Computed values

Formula	Space group	Theory	Formation energy [eV/atom]	observed
willemite (O4SiZn2)	-	vdW-DF2	-2.2	formation enthalpy -2.4233 eV/atom (298 K)
alpha-quartz GeO2	P3_121, trigonal	r2SCAN	-1.7	formation enthalpy -132.2 kcal/mol, or -1.911 eV/atom (hexagonal, 298 K)
Cs2NaBiCl6	Fm-3m	r2SCAN	-1.9	-
rocksalt SrTe	-	r2SCAN	-2.0	-
L12 Fe3Pt	Pm-3m	optB88-vdW	-0.1	-
diaspore (AlHO2)	Pnma, orthorhombic	r2SCAN0	-2.6	formation enthalpy -2000 kJ/mol for Al2O3(H2O) (diaspore, 298 K)
orthorhombic Al2O12W3	-	LDA	-2.7	-
beta-BH4Na	P4_2/nmc, tetragonal	optB86b-vdW	-0.4	BH4Na (Fm-3m): formation enthalpy -183 kJ/mol (298 K)